DFT results

Task: estimate the rMS-RPBEl result for Hf2ZrS2Te2Se2 (C2/m, monoclinic) (remark: doubtful: it includes the strain energy of another functional's geometry).
Answer: ΔHf -1.21 eV per atom

Task: estimate the DFT (PBEsol) result for Ga2AlPAs2 (Cm) (remark: doubtful).
Answer: static dielectric constant ε0 13.3

Task: estimate the SevenNet-l3i5 (machine-learned potential) result for Cd4Se2STe (Cmmm, orthorhombic).
Answer: Hill-averaged shear modulus GH 23.55 GPa, E_Hill 62.39 GPa, ν (Hill average) 0.325, polycrystalline longitudinal elastic wave velocity vl 3.710 km s⁻¹, shear sound speed (polycrystalline) 1.890 km s⁻¹ and θD from elastic constants 218.1 K

Task: estimate the r2SCAN meta-GGA result for the Ti-Nb-Al compound TiNb2Al9 (Fmmm, orthorhombic).
Answer: lowest ω_opt(Γ) (< 0 if imaginary) 132.0 cm^-1